Formula; Space group; Functional; B0 [GPa]
LaCu2Si2; Fmmm; MACE-MPA-0 (machine-learned potential); 99
Ga₅Zn₃; R3̄m, no. 166; PBEsol; 67
AlCrMgO₄; Imma, no. 74; rigid-ion Morse (force field); 205
CoUSrBaO₆; F4̄3m, no. 216; PBEsol; 135
CaIrO4; P21/c; MACE-MPA-0 (machine-learned potential); 106
Ga₅Sb₃Se₃; Pmm2, no. 25; PET-OMat-S (machine-learned potential); 31
AgLi₂AsS₄; I4̄2m, no. 121; PET-MAD-S 1.6 (machine-learned potential); 39
Hf₃Se; I4̄, no. 82; MACE-MPA-0 (machine-learned potential); 144
Mg₅SrP₄; P3̄m1, no. 164; PBEsol; 60
Ni₁₁CoFe₄; P4/mmm, no. 123; EAM (force field); 160
NiPt₂Fe₃; C2/m, no. 12; PET-OMat-S (machine-learned potential); 180
ordered BaSe₀.₂₅Te₀.₇₅; Cmmm, no. 65; PBEsol+D3(BJ); 37